alpha-aluminum oxide, Ga replacing Al, charge -1, spin 1/2, about C3 symmetry, nucleus: Al with 6 O at 1.85 to 1.99 Å, 4.92 Å from the atom with the most spin, mean of 3 alike / HSE (remark: this charge is never the stable one) / quadrupole coupling eQVzz/h of ²⁷Al: 2.25 MHz / field-gradient asymmetry η: 0.44 / net spin on the atom (in its Voronoi cell): 0.001 electrons / net s spin on the atom (in its PAW sphere): 0.001 electrons